Relaxed structures from a DFT study of interstitial O near the interface of amorphous Al2O3 on amorphous InGa3Zn2O8

They can include metastable forms and reference structures, such as a clean host or a free molecule. Learned potentials proposed many of the starting structures, and made any amorphous part.

A periodic cell (Al52Ga30In10O159Zn20, charge -2), relaxed in r2SCAN:
271
Lattice="11 0 0 0 11 0 0 0 25.3497" pbc="T T T"
Ga 8.363 3.903 0.22
O 7.878 9.368 0.222
O 0.282 9.899 0.279
In 2.494 3.893 0.449
Zn 7.628 0.334 0.726
Zn 3.597 0.671 0.688
O 5.604 7.187 0.728
Ga 5.53 5.222 0.949
Ga 9.589 9.071 0.944
Ga 3.426 7.34 0.991
O 3.675 5.467 1.137
O 8.964 5.457 1.129
O 5.777 3.174 1.199
O 1.511 7.726 1.188
In -0.001 6.176 1.276
O 8.992 2.796 1.567
O 2.988 2.277 1.678
Zn 10.934 2.83 1.726
O 3.297 10.082 1.708
O 0.362 0.95 1.787
Zn 1.437 9.734 1.911
O 9.011 10.545 2.129
O 6.298 0.316 2.153
O 0.816 4.427 2.313
O 9.886 7.783 2.342
Ga 6.066 2.06 2.599
O 6.019 5.492 2.771
Zn 8.308 6.38 2.751
O 3.934 7.807 2.755
O 7.274 7.995 3.04
Ga 10.293 0.34 3.229
Zn 8.75 3.607 3.271
Ga 5.637 7.281 3.279
Ga 3.858 9.822 3.433
Ga 2.851 1.974 3.461
In 7.321 10.005 3.489
O 0.419 9.809 3.628
O 0.993 6.686 3.81
O 7.337 2.392 3.886
O 4.682 2.478 3.851
Zn 4.83 4.516 3.895
Ga 10.758 8.039 3.973
O 2.867 0.299 4.115
Ga 1.319 4.779 4.069
O 8.744 5.203 4.244
O 10.047 1.896 4.27
Zn 2.833 7.103 4.32
O 5.441 9.728 4.351
O 1.806 2.93 4.572
O 3.161 5.188 4.626
O 8.802 10.655 4.87
O 2.999 8.877 5.021
O 5.2 7.199 5.106
Ga 8.346 1.483 5.204
Zn 1.656 10.296 5.192
Ga 5.51 2.357 5.567
O 5.941 4.173 5.58
O 10.119 7.975 5.653
O 0.603 4.712 5.817
Zn 10.68 2.977 5.938
O 6.673 1.005 5.987
Ga 4.678 8.828 5.957
In 7.844 4.947 6.157
Zn 4.865 5.824 6.34
O 8.746 2.836 6.469
In 2.492 3.816 6.53
O 4.081 2.378 6.737
Zn 10.882 6.346 6.692
In 9.251 9.546 6.731
O 0.69 10.255 6.794
O 4.598 10.418 6.971
O 7.198 9.144 7.141
O 0.994 2.495 7.444
O 9.3 5.613 7.352
Ga 6.38 10.766 7.422
O 6.402 5.988 7.531
O 1.489 7.09 7.492
O 3.729 5.057 7.679
O 4.344 8.025 7.74
Zn 1.529 0.63 7.837
O 8.974 0.296 7.976
Ga 0.929 8.733 7.967
Ga 4.535 1.879 8.464
In 8.085 2.22 8.504
O 6.22 1.188 8.605
Zn 3.071 6.705 8.65
O 10.174 8.837 8.558
In 6.357 7.781 8.713
Ga 3.961 9.756 8.675
O 3.228 0.694 8.876
Ga 5.547 4.801 8.867
O 7.216 4.027 9.037
O 2.171 9.423 9.095
Zn 8.887 5.244 9.177
Ga 0.456 2.803 9.253
O 9.717 3.26 9.465
O 5.662 9.695 9.508
O 4.574 3.294 9.628
O 0.403 0.904 9.659
Ga 9.716 10.969 9.67
O 1.749 4.02 9.764
O 4.963 6.278 9.838
O 7.979 7.081 9.821
O 10.537 6.275 9.895
Ga 9.661 7.863 10.224
Zn 2.133 0.106 10.465
O 8.311 1.032 10.484
Ga 3.168 3.347 10.798
O 2.555 6.954 10.853
O 9.875 9.658 10.929
Zn 6.525 10.886 10.916
In 0.923 5.5 11.125
O 3.309 9.909 11.398
O 2.439 1.829 11.501
In 9.167 2.638 11.574
Ga 4.355 6.381 11.613
Zn 7.787 6.337 11.729
O 0.018 3.614 11.866
O 5.395 1.161 11.98
O 3.564 4.678 12.031
O 8.23 4.468 12.095
Ga 2.448 8.463 12.053
O 9.311 7.487 12.19
O 7.195 9.441 12.165
O 6.035 6.841 12.327
Ga 8.997 9.268 12.533
Zn 3.99 0.019 12.847
O 10.326 1.242 12.846
Ga 1.146 1.574 12.818
O 3.87 7.734 13.11
O 1.032 8.471 13.149
O 0.738 5.642 13.225
Ga 5.893 8.49 13.239
Ga 6.141 2.013 13.37
O 2.082 0.147 13.528
O 7.998 2.169 13.599
Al 0.05 4.084 13.576
O 6.002 3.815 13.656
Zn 4.114 4.234 13.783
Al 7.845 4.156 13.784
O 5.499 10.213 13.934
O 1.256 2.901 14.075
Al 0.727 7.103 14.147
O 9.467 10.064 14.148
Ga 9.35 1.023 14.493
O 9.567 4.087 14.544
O 7.516 5.671 14.75
Al 3.692 7.53 14.961
O 5.436 1.584 15.13
O 4.202 5.751 15.06
O 10.276 7.295 15.114
O 5.757 7.713 15.081
Al 1.894 10.47 15.123
O 3.201 9.282 15.244
O 2.042 6.76 15.258
Al 6.172 10.986 15.361
O 3.242 3.484 15.511
Al 9.889 9.022 15.513
Al 5.901 5.879 15.576
Al 8.768 6.534 15.717
O 7.887 0.379 15.806
Al 1.398 2.515 15.839
O 10.472 1.91 15.86
Al 2.494 5.138 15.892
O 8.315 8.295 16.041
O 0.466 9.753 16.024
O 2.207 0.946 16.069
Al 4.742 2.831 16.222
O 0.802 4.276 16.178
Al 9.869 3.615 16.353
O 5.819 4.224 16.504
O 5.645 9.873 16.605
Al 6.628 8.323 16.67
Al 3.986 9.378 16.833
O 8.124 2.895 16.882
O 9.031 5.217 16.903
O 4.044 7.649 17.026
O 6.773 6.471 17.12
Al 7.372 4.441 17.33
Al 7.998 1.222 17.392
O 2.657 5.312 17.637
O 4.306 1.997 17.678
O 2.819 10.21 17.728
O 1.553 2.543 17.829
Al 1.021 9.638 17.796
Al 2.666 1.036 17.941
O 10.308 3.481 18.229
Al 1.195 4.358 18.235
Al 2.877 6.983 18.16
O 1.423 7.958 18.179
O 6.572 0.682 18.307
O 6.927 8.616 18.419
O 10.296 9.139 18.386
O 9.363 0.834 18.471
O 0.886 0.242 18.639
Al 10.932 1.834 18.588
O 0.159 5.755 18.616
Al 7.304 6.906 18.878
Al 9.512 5.073 18.978
Al 10.792 7.469 19.002
O 7.561 4.79 19.054
O 9.033 6.873 19.114
Al 5.164 1.599 19.209
Al 6.432 10.127 19.347
Al 9.492 10.307 19.423
O 3.437 0.955 19.687
O 4.794 9.381 19.661
O 3.495 6.845 19.792
O 1.922 4.274 20.048
O 6.014 6.48 20.033
O 6.005 2.952 20.122
O 0.491 1.928 20.304
O 7.977 10.099 20.256
Al 1.012 0.178 20.52
Al 6.211 4.741 20.489
O 5.772 0.507 20.609
Al 4.963 7.851 20.639
O 2.13 9.757 20.615
O 9.839 4.707 20.701
O 0.253 7.494 20.718
Al 3.811 10.482 20.679
Al 2.984 5.507 20.8
O 10.436 10.432 20.875
Al 1.379 3.068 21.237
O 4.428 4.638 21.374
Al 6.617 1.856 21.464
Al 0.118 5.823 21.562
Al 1.788 8.158 21.556
O 6.303 8.55 21.66
O 3.656 8.232 21.894
Al 7.657 9.557 21.912
O 8.298 2.354 21.969
O 7.24 4.909 22.015
O 1.881 6.258 21.952
Al 8.918 4.222 22.152
O 1.089 0.417 22.319
O 2.76 2.474 22.251
O 0.505 4.009 22.412
O 3.986 10.943 22.485
Al 10.683 10.199 22.647
Al 4.193 3.437 22.663
O 9.152 9.055 22.746
O 5.684 2.495 22.838
O 9.844 6.035 22.793
O 7.162 0.093 22.862
Al 2.566 0.853 23.062
O 0.878 8.838 23.058
Al 6.63 5.78 23.445
O 5.051 6.385 23.441
Al 8.494 1.358 23.455
Al 4.285 7.92 23.483
Al 5.442 10.806 23.534
Al 9.308 7.475 23.574
O 9.996 0.486 23.908
O 9.308 3.754 23.929
Al 0.074 3.971 24.083
O 7.634 7.113 24.059
O 5.444 9.151 24.171
O 4.084 3.509 24.428
O 2.951 8.023 24.632
O 2.15 0.574 24.717
Al 5.74 2.604 24.764
O 6.686 4.581 24.82
Al 1.122 8.391 24.795
O 5.135 0.886 24.883
O 7.558 1.915 24.86
O 0.958 5.17 25.007
O 10.334 7.702 25.007
O 0.544 2.598 25.099
Al 6.648 8.209 25.09
Al 0.44 0.755 25.257

A periodic cell (Al52Ga30In10O159Zn20, charge -1, net moment 1 μB), relaxed in r2SCAN:
271
Lattice="11 0 0 0 11 0 0 0 25.3497" pbc="T T T"
Ga 8.36 3.894 0.218
O 7.883 9.37 0.223
O 0.288 9.905 0.283
In 2.498 3.899 0.44
Zn 7.629 0.333 0.709
Zn 3.603 0.68 0.681
O 5.615 7.194 0.736
Ga 5.536 5.225 0.931
Ga 9.595 9.073 0.941
Ga 3.427 7.341 0.986
O 3.682 5.47 1.139
O 8.964 5.451 1.122
O 5.789 3.173 1.195
O 1.514 7.727 1.188
In 10.994 6.179 1.258
O 8.98 2.792 1.58
O 2.993 2.288 1.673
Zn 10.925 2.847 1.718
O 3.299 10.107 1.72
O 0.372 0.968 1.782
Zn 1.447 9.724 1.909
O 6.302 0.309 2.137
O 9.017 10.546 2.13
O 0.809 4.442 2.311
O 9.889 7.78 2.341
Ga 6.063 2.048 2.586
Zn 8.315 6.376 2.743
O 3.941 7.826 2.745
O 6.032 5.487 2.754
O 7.281 7.992 3.047
Ga 10.309 0.346 3.204
Ga 5.642 7.274 3.241
Zn 8.717 3.602 3.275
Ga 2.841 1.971 3.45
Ga 3.864 9.848 3.44
In 7.325 10.002 3.47
O 0.417 9.811 3.626
O 4.678 2.473 3.838
Zn 4.821 4.508 3.849
O 1.006 6.702 3.832
O 7.313 2.363 3.912
Ga 10.758 8.043 3.968
O 2.853 0.308 4.133
Ga 1.321 4.798 4.059
O 8.752 5.199 4.241
O 10.048 1.875 4.27
Zn 2.854 7.115 4.305
O 5.448 9.788 4.367
O 1.797 2.935 4.562
O 3.17 5.189 4.609
O 8.768 10.646 4.893
O 3.008 8.888 5.024
O 5.205 7.224 5.078
Ga 8.365 1.477 5.218
Zn 1.644 10.284 5.193
Ga 5.542 2.377 5.533
O 5.954 4.193 5.544
O 10.127 7.973 5.656
O 0.613 4.715 5.814
Zn 10.71 2.967 5.894
Ga 4.693 8.849 5.941
O 6.712 1.081 6.096
In 7.855 4.958 6.151
Zn 4.878 5.819 6.279
O 8.782 2.855 6.461
In 2.506 3.794 6.495
O 4.112 2.371 6.714
Zn 10.88 6.336 6.664
In 9.243 9.536 6.72
O 0.672 10.235 6.8
O 4.623 10.428 6.987
O 7.195 9.133 7.159
O 1.001 2.485 7.43
O 9.286 5.659 7.365
Ga 6.405 10.769 7.425
O 6.39 5.988 7.507
O 1.45 7.078 7.545
O 3.746 5.039 7.63
O 4.333 8.034 7.717
Zn 1.517 0.621 7.819
O 8.92 0.289 7.967
Ga 0.907 8.732 7.994
Ga 4.522 1.855 8.433
In 8.081 2.228 8.468
Zn 3.083 6.685 8.579
O 10.153 8.898 8.61
O 6.2 1.132 8.708
In 6.332 7.765 8.69
Ga 3.955 9.743 8.668
Ga 5.511 4.781 8.808
O 3.21 0.681 8.864
O 7.19 4.016 8.996
O 2.166 9.411 9.107
Ga 0.44 2.794 9.226
Zn 8.881 5.238 9.174
O 9.706 3.264 9.462
O 0.373 0.889 9.641
O 4.55 3.273 9.6
O 5.631 9.652 9.553
Ga 9.697 10.941 9.644
O 1.727 4.011 9.761
O 4.904 6.252 9.786
O 7.938 7.079 9.831
O 10.483 6.294 9.974
Ga 9.599 7.881 10.244
Zn 2.108 0.078 10.445
O 8.299 1.039 10.471
Zn 6.432 0.11 10.67
Ga 3.149 3.316 10.777
O 2.542 6.947 10.911
O 9.776 9.668 10.965
In 0.916 5.487 11.132
O 3.293 9.898 11.406
O 2.427 1.797 11.486
In 9.177 2.625 11.573
Ga 4.305 6.336 11.557
Zn 7.734 6.274 11.697
O 0.013 3.609 11.881
O 5.386 1.174 11.977
O 3.549 4.639 12.021
O 8.215 4.446 12.094
Ga 2.444 8.461 12.089
O 9.164 7.524 12.226
O 5.978 6.794 12.272
O 7.146 9.434 12.345
Ga 9.038 9.302 12.625
Zn 3.978 0.046 12.801
O 10.327 1.22 12.85
Ga 1.147 1.56 12.821
O 0.995 8.461 13.142
O 0.72 5.647 13.236
O 3.869 7.75 13.164
Ga 5.798 8.352 13.286
Ga 6.146 2.02 13.367
O 2.102 0.143 13.538
O 7.999 2.16 13.598
Al 0.055 4.079 13.594
O 5.997 3.814 13.669
Zn 4.102 4.236 13.782
Al 7.848 4.15 13.792
O 5.633 10.19 13.868
O 1.264 2.89 14.07
Al 0.724 7.101 14.168
O 9.497 10.078 14.214
Ga 9.372 1.046 14.519
O 9.563 4.075 14.546
O 7.511 5.672 14.743
Al 3.679 7.527 15.02
O 5.429 1.546 15.107
O 4.193 5.743 15.075
O 10.277 7.3 15.134
O 5.753 7.683 15.097
Al 1.924 10.483 15.144
O 3.257 9.316 15.242
O 2.036 6.769 15.278
Al 6.235 10.986 15.363
O 3.246 3.477 15.511
Al 5.897 5.848 15.591
Al 9.909 9.021 15.584
Al 8.764 6.532 15.716
O 7.919 0.395 15.819
Al 1.41 2.521 15.842
O 10.487 1.917 15.867
Al 2.491 5.132 15.899
O 8.313 8.292 16.049
O 0.505 9.747 16.034
O 2.222 0.959 16.076
Al 4.745 2.809 16.213
O 0.804 4.28 16.156
Al 9.878 3.623 16.363
O 5.829 4.199 16.499
O 5.669 9.86 16.566
Al 6.637 8.306 16.683
O 8.134 2.893 16.892
O 9.028 5.217 16.899
Al 4.01 9.393 16.856
O 4.032 7.658 17.021
O 6.765 6.458 17.125
Al 7.377 4.434 17.341
Al 8.008 1.227 17.416
O 2.659 5.313 17.64
O 4.318 1.986 17.674
O 2.83 10.22 17.73
O 1.562 2.555 17.83
Al 1.041 9.645 17.809
Al 2.673 1.046 17.951
O 10.319 3.488 18.231
Al 2.875 6.983 18.169
O 1.429 7.965 18.192
O 6.575 0.668 18.302
Al 1.204 4.362 18.258
O 6.918 8.607 18.425
O 10.294 9.144 18.358
O 9.376 0.84 18.48
O 0.896 0.251 18.64
Al 10.941 1.842 18.595
O 0.164 5.762 18.609
Al 7.306 6.897 18.891
Al 9.518 5.08 18.983
Al 10.795 7.473 19.002
O 7.568 4.795 19.06
O 9.037 6.879 19.109
Al 5.172 1.595 19.212
Al 6.437 10.12 19.364
Al 9.504 10.308 19.42
O 4.787 9.383 19.643
O 3.444 0.962 19.691
O 3.503 6.844 19.792
O 6.015 6.477 20.042
O 6.014 2.948 20.12
O 1.927 4.28 20.053
O 0.499 1.934 20.307
O 7.991 10.101 20.251
Al 1.019 0.184 20.523
Al 6.21 4.738 20.498
O 5.781 0.501 20.607
Al 4.965 7.855 20.633
O 2.133 9.761 20.61
O 9.847 4.715 20.702
O 0.254 7.499 20.717
Al 3.814 10.482 20.679
Al 2.991 5.512 20.808
O 10.448 10.427 20.87
Al 1.385 3.072 21.242
O 4.433 4.637 21.377
Al 6.627 1.852 21.466
Al 0.123 5.828 21.567
Al 1.79 8.164 21.556
O 6.305 8.573 21.636
O 3.661 8.24 21.889
Al 7.666 9.566 21.91
O 8.307 2.359 21.963
O 7.244 4.91 22.015
O 1.886 6.267 21.953
Al 8.923 4.224 22.15
O 1.093 0.421 22.319
O 2.764 2.476 22.253
O 0.511 4.017 22.412
O 3.991 10.946 22.482
Al 10.689 10.203 22.646
Al 4.199 3.435 22.664
O 9.158 9.06 22.745
O 5.69 2.494 22.835
O 9.849 6.036 22.797
O 7.171 0.104 22.856
Al 2.571 0.855 23.061
O 0.883 8.844 23.057
Al 6.635 5.785 23.441
O 5.057 6.396 23.443
Al 8.508 1.371 23.452
Al 4.288 7.929 23.48
Al 5.449 10.812 23.528
Al 9.311 7.48 23.572
O 10.004 0.491 23.908
O 9.312 3.75 23.928
Al 0.076 3.978 24.08
O 7.638 7.119 24.054
O 5.453 9.156 24.162
O 4.092 3.513 24.428
O 2.957 8.033 24.633
O 2.155 0.58 24.716
Al 5.746 2.606 24.759
O 6.688 4.583 24.814
Al 1.127 8.399 24.793
O 5.144 0.888 24.881
O 7.567 1.923 24.857
O 0.965 5.178 25
O 10.337 7.708 25.006
O 0.547 2.607 25.099
Al 6.652 8.212 25.085
Al 0.447 0.763 25.254

A periodic cell (Al52Ga30In10O159Zn20, charge -1, net moment 1 μB), relaxed in r2SCAN:
271
Lattice="11 0 0 0 11 0 0 0 25.3497" pbc="T T T"
Ga 8.364 3.885 0.227
O 7.875 9.362 0.236
O 0.291 9.905 0.28
In 2.507 3.901 0.431
Zn 7.593 0.322 0.7
Zn 3.611 0.684 0.687
O 5.639 7.186 0.778
Ga 9.597 9.077 0.932
Ga 5.542 5.218 0.951
Ga 3.421 7.336 1.007
O 8.959 5.445 1.144
O 5.79 3.173 1.205
O 3.686 5.468 1.151
In 10.986 6.178 1.249
O 1.51 7.726 1.2
O 8.977 2.799 1.609
O 3.001 2.298 1.675
Zn 10.925 2.861 1.708
O 3.314 10.096 1.713
O 0.37 0.98 1.77
Zn 1.459 9.732 1.893
O 9.009 10.548 2.125
O 6.29 0.33 2.151
O 0.798 4.455 2.323
O 9.885 7.781 2.334
Ga 6.057 2.068 2.61
O 6.031 5.478 2.782
Zn 8.321 6.38 2.765
O 3.938 7.822 2.767
O 7.285 7.984 3.096
Ga 10.302 0.362 3.176
Zn 8.702 3.629 3.291
Ga 5.641 7.268 3.256
Ga 3.877 9.847 3.436
Ga 2.85 2.007 3.454
In 7.315 10.003 3.451
O 0.412 9.828 3.598
O 7.298 2.387 3.945
O 4.678 2.508 3.867
Zn 4.823 4.543 3.909
O 1.018 6.719 3.856
Ga 10.769 8.059 3.943
O 2.885 0.333 4.103
Ga 1.311 4.814 4.067
O 10.035 1.861 4.277
O 8.745 5.211 4.285
Zn 2.86 7.13 4.356
O 5.452 9.797 4.377
O 1.784 2.944 4.571
O 3.153 5.194 4.657
O 8.714 10.663 4.893
O 3.009 8.919 5.039
O 5.184 7.227 5.1
Zn 1.651 10.338 5.13
Ga 8.351 1.497 5.237
Ga 5.537 2.409 5.567
O 5.947 4.226 5.602
O 10.111 7.987 5.621
O 0.575 4.712 5.811
Zn 10.743 2.929 5.853
Ga 4.704 8.871 5.958
O 6.716 1.136 6.171
In 7.851 4.988 6.202
Zn 4.857 5.868 6.359
O 8.802 2.879 6.479
In 2.501 3.844 6.516
Zn 10.827 6.331 6.612
O 4.098 2.401 6.739
In 9.154 9.519 6.659
O 0.651 10.295 6.71
O 4.627 10.451 7.003
O 7.126 9.115 7.174
O 1.009 2.484 7.407
O 9.23 5.789 7.443
O 1.421 7.05 7.483
Ga 6.41 10.786 7.476
O 6.371 6.003 7.58
O 3.713 5.077 7.695
O 4.285 8.037 7.732
Zn 1.55 0.625 7.761
Ga 0.936 8.748 7.785
O 8.838 0.231 7.964
O 10.182 8.861 8.441
Ga 4.508 1.869 8.455
In 8.071 2.246 8.463
Zn 3.003 6.712 8.672
Ga 3.918 9.763 8.659
O 6.178 1.135 8.776
In 6.246 7.778 8.752
O 3.186 0.705 8.882
Ga 5.485 4.802 8.882
O 2.107 9.45 8.971
O 7.176 4.027 9.051
Ga 0.423 2.789 9.185
Zn 8.858 5.202 9.225
O 9.72 3.33 9.428
O 0.324 0.881 9.594
O 4.536 3.277 9.633
O 5.557 9.662 9.59
Ga 9.651 10.966 9.648
O 1.702 3.983 9.763
O 4.918 6.273 9.874
O 7.895 7.222 9.919
Ga 9.601 7.922 9.92
O 10.295 6.287 10.25
Zn 1.961 0.023 10.368
O 8.382 1.166 10.379
Zn 6.311 0.13 10.715
O 2.439 6.937 10.729
Ga 3.123 3.297 10.796
O 9.752 9.542 10.887
In 0.924 5.458 11.148
O 3.121 9.865 11.355
O 2.383 1.758 11.487
In 9.151 2.684 11.586
Ga 4.246 6.385 11.639
Zn 7.723 6.335 11.703
O 0.013 3.588 11.915
O 5.206 1.205 12.024
O 3.463 4.646 12.018
Ga 2.308 8.401 12.033
O 8.224 4.528 12.13
O 7.537 10.737 12.204
O 5.935 6.812 12.322
Zn 3.66 0.257 12.586
Ga 8.961 9.6 12.591
O 10.243 1.201 12.795
Ga 1.039 1.586 12.794
O 8.237 7.933 12.909
O 0.822 8.4 13.045
O 3.575 7.494 13.072
O 0.702 5.646 13.24
Ga 6.159 1.937 13.371
O 1.94 0.123 13.514
Ga 6.459 8.155 13.477
O 7.997 2.224 13.636
Al 0.051 4.09 13.636
O 5.961 3.747 13.658
Al 7.808 4.137 13.813
Zn 4.087 4.201 13.758
O 6.239 9.956 13.83
O 1.252 2.877 14.066
Al 0.735 7.095 14.181
O 9.581 10.133 14.244
Ga 9.37 1.051 14.542
O 9.554 4.111 14.572
O 7.462 5.626 14.792
Al 3.681 7.486 14.896
O 5.465 1.408 15.083
O 4.169 5.691 15.075
O 10.279 7.269 15.138
O 5.724 7.598 15.126
O 3.278 9.298 15.131
Al 1.908 10.456 15.126
O 2.034 6.767 15.301
Al 6.373 10.881 15.322
O 3.255 3.423 15.506
Al 9.896 8.993 15.556
Al 5.85 5.785 15.654
Al 8.773 6.494 15.692
Al 1.431 2.507 15.837
O 7.99 0.394 15.864
O 10.5 1.928 15.861
Al 2.511 5.118 15.9
O 8.29 8.244 16.047
O 0.523 9.683 16.03
O 2.224 0.93 16.051
O 0.824 4.271 16.149
Al 4.764 2.716 16.17
Al 9.882 3.618 16.379
O 5.825 4.126 16.509
O 5.692 9.819 16.531
Al 6.612 8.246 16.715
Al 4.018 9.371 16.755
O 8.149 2.885 16.925
O 9.027 5.212 16.921
O 4.048 7.653 17.008
O 6.723 6.4 17.18
Al 8.03 1.22 17.448
Al 7.37 4.419 17.36
O 4.336 1.922 17.649
O 2.676 5.3 17.643
O 2.852 10.181 17.673
O 1.583 2.531 17.818
Al 1.054 9.611 17.796
Al 2.688 1.005 17.929
O 10.346 3.474 18.235
Al 2.901 6.98 18.159
O 1.444 7.944 18.214
O 6.596 0.639 18.318
Al 1.223 4.347 18.255
O 6.923 8.575 18.442
O 10.306 9.125 18.366
O 9.401 0.829 18.505
O 0.928 0.222 18.63
Al 10.97 1.821 18.59
O 0.177 5.743 18.624
Al 7.316 6.868 18.918
Al 9.53 5.063 18.989
Al 10.807 7.456 19.009
O 7.577 4.77 19.084
O 9.047 6.859 19.13
Al 5.18 1.567 19.203
Al 6.448 10.095 19.368
Al 9.514 10.285 19.428
O 3.455 0.932 19.68
O 4.809 9.364 19.675
O 3.523 6.829 19.789
O 6.007 2.931 20.12
O 1.947 4.256 20.05
O 6.031 6.46 20.076
O 0.526 1.909 20.302
O 8 10.075 20.263
Al 1.04 0.161 20.519
Al 6.218 4.719 20.507
O 5.787 0.486 20.62
O 2.156 9.742 20.621
O 9.853 4.695 20.711
O 0.258 7.487 20.729
Al 4.976 7.837 20.651
Al 3.834 10.471 20.686
Al 3.003 5.497 20.8
O 10.466 10.409 20.872
Al 1.401 3.053 21.24
O 4.444 4.631 21.39
Al 6.626 1.843 21.466
Al 0.131 5.813 21.564
Al 1.801 8.144 21.557
O 6.312 8.547 21.677
O 1.894 6.245 21.947
O 3.668 8.205 21.906
Al 7.673 9.548 21.922
O 8.308 2.343 21.969
O 7.25 4.89 22.03
Al 8.926 4.202 22.154
O 1.105 0.403 22.322
O 2.779 2.458 22.253
O 0.524 3.995 22.411
O 4.002 10.928 22.495
Al 10.703 10.189 22.645
Al 4.207 3.422 22.666
O 5.699 2.483 22.843
O 9.87 6.021 22.809
O 9.169 9.049 22.754
O 7.18 0.083 22.877
Al 2.581 0.841 23.063
O 0.894 8.829 23.062
Al 8.509 1.353 23.457
Al 6.645 5.771 23.453
O 5.068 6.383 23.495
Al 4.293 7.914 23.497
Al 5.457 10.794 23.54
Al 9.322 7.466 23.571
O 10.013 0.486 23.908
O 9.316 3.746 23.937
Al 0.08 3.983 24.075
O 7.652 7.103 24.066
O 5.451 9.142 24.188
O 4.099 3.502 24.431
O 2.163 0.584 24.722
O 2.961 8.021 24.65
Al 5.755 2.602 24.764
O 6.695 4.571 24.828
Al 1.133 8.39 24.796
O 5.163 0.878 24.894
O 7.578 1.92 24.866
O 0.971 5.179 25.001
O 10.341 7.704 25.009
O 0.551 2.614 25.099
Al 6.655 8.191 25.093
Al 0.449 0.767 25.244
